{"formula": "orthorhombic Ba2Ga4InMgZn2", "sg": "C222, #21", "xc": "DFT-HSE06", "mean atomic volume [A^3/atom]": 24.1}